DFT results

* Co-Pd-Ni compound CoPdNi5 in Imm2: DFT (PBEsol) density of states N(E) averaged over approximately EF ± 0.2 eV 1.391 states/eV per atom, spin polarization near the Fermi level -77.74 %, max. atomic spin moment ms 1.800 Bohr magnetons
* Cr-Mn-Ni compound CrMn2Ni in Fm-3m: MS-B86bl (remark: doubtful) volume 12.8 Å3/atom
* BiAs7S12 in Pm, biaxially strained by +0.8% in the (010) plane: r2SCAN+D3(BJ) longest As bond length in the first coordination shell 2.671 angstrom, out-of-plane strain ε⊥ for the (010) orientation -0.253 %
* Cs2LiFeC6N6 in Fm-3m: HSE12 net magnetic moment μ 0.06 μB per atom
* W3Se4STe in Cm, under 4 GPa: optPBE-vdW volume 20.4 Å3/atom
* Ge2Bi2S5 in P-3m1, biaxially strained by -1.2% in the (0001) plane: HSE06 hybrid DFT calculated direct gap Eg,dir 1.052 eV, median energy of optical transitions 3.176 eV
* hafnium nickel aluminum arsenide Hf2Ni2AlAs in I-42d: DFT (PBEsol) reciprocal of the direction-averaged inverse hole effective mass 0.507 mₑ
* Nb7Sn in I4/mmm, +2.4% biaxial strain in the (110) plane: r2SCAN meta-GGA density of states N(E) averaged over approximately EF ± 0.2 eV 1.152 states/eV per atom, strain-induced change in total energy 13.00 meV atom⁻¹, direction-averaged in-plane stress σip (positive for tension) 4.311 GPa